Compound	Space group	Theory	Electron effective mass mn* (density of states) [mₑ]	Effective density of states in the conduction band at room temperature [cm^-3]	Energy distance from the lowest conduction band to the next [eV]	Hole effective mass mh* [mₑ]	Density of states effective mass of holes [mₑ]	Hole effective density of states (Nv) at room temperature [cm^-3]
Cs3KCdCl6	R-3c	r2SCAN+rVV10	0.53	9.6e+18	0.64	11	15	1.5e+21